Calculated properties

[DFT-PBEsol] bixbyite In2O3 (space group Ia-3), Bi on In's site, C2-symmetric In site, charge +2: smallest eigenvalue of the on-site force-constant matrix of Bi = 24.4 eV/Å², on-site force constant of Bi along the intermediate principal axis = 27.3 eV/Å², on-site IFC of Bi (stiffest axis) = 30.3 eV/Å²